First-principles data

the reaction SiH4* → SiH3* + H* on Si-terminated NbSi2(10-12) precovered with 7.8 CH3O per nm², 1.53 nm² cell
functional: harmonic transition-state theory on RPBE//rev-vdW-DF2
remark: the surface itself rearranges; an adsorbed state may be short-lived; it may split as it lands; the layer rearranges into a higher form than its reference, and a lower one may exist; no saddle was found on the path
log10 of the forward rate constant in s⁻¹ (200 °C): -3.1
log10 of the forward rate constant in s⁻¹ (300 °C): -0.9
log10 of the forward rate constant in s⁻¹ (400 °C): 0.7

SiH3CH3* → CH3* + SiH3* over NiSi(111) terminated by Ni and Si, CH2CHCH2 precoverage 1.7 nm⁻², 1.16 nm² surface supercell
functional: harmonic transition-state theory on r²SCAN+rVV10//rev-vdW-DF2
remark: the same calculation in rev-vdW-DF2 missed its lab check on clean surfaces' barriers
log10 of the forward rate constant in s⁻¹ (200 °C): 3.3
log10 of the forward rate constant in s⁻¹ (300 °C): 4.4
log10 of the forward rate constant in s⁻¹ (400 °C): 5.3
log10 of the backward rate constant in s⁻¹ (300 °C, per site at unit coverages): -6.9
log10 of the reaction probability per collision from the gas (300 °C, if the layer doesn't block it): -7.1

reaction Ru(dmbd)(CO)3* → Ru(CO)3* + dmbd* on Al-terminated RuAl(100) precovered with 6.2 CH3 per nm², 1.61 nm² cell, dmbd: 2,3-dimethylbutadiene
functional: harmonic transition-state theory on r²SCAN+rVV10//rev-vdW-DF2
remark: the same calculation in rev-vdW-DF2 missed its lab check on clean surfaces' barriers; a lower path may have been missed; DFT didn't follow the whole path; may be too fast, as any rise to the separated fragments isn't counted
log10 of the forward rate constant in s⁻¹ (200 °C): -2.8
log10 of the forward rate constant in s⁻¹ (300 °C): -0.1
log10 of the forward rate constant in s⁻¹ (400 °C): 1.8
log10 of the reaction probability per collision from the gas (300 °C, if the layer doesn't block it): -11.4

the reaction MoCp(CO)2(NO)* + O* → Mo(CO)2(NO)* + cyclo[CH(O)CHCHCHCH]* on Mo(110) precovered with 11.4 O per nm², 1.75 nm² cell
functional: harmonic transition-state theory on RPBE//rev-vdW-DF2
remark: the layer rearranges into a higher form than its reference, and a lower one may exist; the layer rearranges into a lower form than its reference; the layer has a lower arrangement that the search missed; the path's real top is probably higher; only an estimate, as no saddle converged; may be too fast, as any rise to the separated fragments isn't counted
log10 of the forward rate constant in s⁻¹ (200 °C, per site at unit coverages): -26.7
log10 of the forward rate constant in s⁻¹ (300 °C, per site at unit coverages): -19.6
log10 of the forward rate constant in s⁻¹ (400 °C, per site at unit coverages): -14.5

reaction Ru(dmbd)(CO)3* → Ru(dmbd)(CO)2* + CO* on Ru(0001) precovered with 7.5 CO per nm², 1.59 nm² cell, dmbd: 2,3-dimethylbutadiene
functional: harmonic transition-state theory on optB88-vdW//rev-vdW-DF2
remark: the same calculation in rev-vdW-DF2 missed its lab check on clean surfaces' barriers; may be too fast, as any rise to the separated fragments isn't counted
log10 of the forward rate constant in s⁻¹ (200 °C): 11.5
log10 of the forward rate constant in s⁻¹ (300 °C): 11.8
log10 of the forward rate constant in s⁻¹ (400 °C): 12.0
log10 of the reaction probability per collision from the gas (300 °C, if the layer doesn't block it): 0.0

surface reaction HCOOH_ads → CHOH_ads + O_ads on Rh(211) with 2.8 × 10¹⁴ cm⁻² of preadsorbed CH2CHCH2, 1.07 nm² surface supercell
functional: harmonic transition-state theory on r²SCAN+rVV10//rev-vdW-DF2
remark: the same calculation in rev-vdW-DF2 missed its lab check on clean surfaces' barriers; the barrier may be too high, as the path starts above the reactants' lowest state; the layer rearranges into a higher form than its reference, and a lower one may exist; the slab's lower magnetic state isn't used
log10 of the forward rate constant in s⁻¹ (200 °C): 1.2
log10 of the forward rate constant in s⁻¹ (300 °C): 3.1
log10 of the forward rate constant in s⁻¹ (400 °C): 4.4
log10 of the reaction probability per collision from the gas (300 °C, if the layer doesn't block it): -6.6

the reaction HfBr4* → HfBr3* + Br* on Hf/N-terminated HfN(100)
functional: harmonic transition-state theory on rev-vdW-DF2
remark: this method missed its lab check on barriers
log10 of the forward rate constant in s⁻¹ (200 °C): 2.5
log10 of the forward rate constant in s⁻¹ (300 °C): 4.3
log10 of the forward rate constant in s⁻¹ (400 °C): 5.6
log10 of the backward rate constant in s⁻¹ (300 °C, per site at unit coverages): 9.4
log10 of the reaction probability per collision from the gas (300 °C): 0.0

the reaction CHCHCHCC* + O* → CCHCHCC* + OH* on Ir(100)
functional: harmonic transition-state theory on optB88-vdW//rev-vdW-DF2
remark: the same calculation in rev-vdW-DF2 missed its lab check on barriers; a lower minimum lies just before the saddle
log10 of the forward rate constant in s⁻¹ (200 °C, per site at unit coverages): 7.9
log10 of the forward rate constant in s⁻¹ (300 °C, per site at unit coverages): 8.7
log10 of the forward rate constant in s⁻¹ (400 °C, per site at unit coverages): 9.4

the reaction Si3H8* → SiH3SiH2* + SiH3* on Si-terminated tetragonal MoSi2(112) precovered with 2.4 (CH3)3CN per nm², 1.65 nm² cell
functional: harmonic transition-state theory on r²SCAN+rVV10//rev-vdW-DF2
remark: the same calculation in rev-vdW-DF2 missed its lab check on clean surfaces' barriers; the barrier may be too high, as the path starts above the reactants' lowest state; the layer rearranges into a higher form than its reference, and a lower one may exist; only an estimate, as no saddle converged
log10 of the forward rate constant in s⁻¹ (200 °C): -2.8
log10 of the forward rate constant in s⁻¹ (300 °C): -0.3
log10 of the forward rate constant in s⁻¹ (400 °C): 1.5
log10 of the backward rate constant in s⁻¹ (300 °C, per site at unit coverages): -5.1
log10 of the reaction probability per collision from the gas (300 °C, if the layer doesn't block it): -13.8

reaction AlH(Me-amd)* → AlH* + Me-amd* on Al-terminated Ni2Al3(10-11), Me-amd: N,N'-dimethylacetamidinate
functional: harmonic transition-state theory on RPBE//rev-vdW-DF2
log10 of the forward rate constant in s⁻¹ (200 °C): 8.4
log10 of the forward rate constant in s⁻¹ (300 °C): 9.4
log10 of the forward rate constant in s⁻¹ (400 °C): 10.2
log10 of the backward rate constant in s⁻¹ (300 °C, per site at unit coverages): 3.4

reaction Zr(cyclo[CCHCHCHCH])(N(CH3)2)3* → Zr(N(CH3)2)3* + cyclo[CCHCHCHCH]* on Al-terminated D023-ZrAl3(110)
functional: harmonic transition-state theory on rev-vdW-DF2
remark: this method missed its lab check on barriers
log10 of the forward rate constant in s⁻¹ (200 °C): 4.9
log10 of the forward rate constant in s⁻¹ (300 °C): 6.2
log10 of the forward rate constant in s⁻¹ (400 °C): 7.1
log10 of the backward rate constant in s⁻¹ (300 °C, per site at unit coverages): 5.7

the reaction Al(EtCp)(CH3)2* → Al(EtCp)(CH3)* + CH3* on Al/Ni-terminated NiAl(110)
functional: harmonic transition-state theory on optB88-vdW//rev-vdW-DF2
remark: the same calculation in rev-vdW-DF2 missed its lab check on barriers; an adsorbate's ring lies on the surface, and has nearly left its metal
log10 of the forward rate constant in s⁻¹ (200 °C): 13.0
log10 of the forward rate constant in s⁻¹ (300 °C): 13.1
log10 of the forward rate constant in s⁻¹ (400 °C): 13.1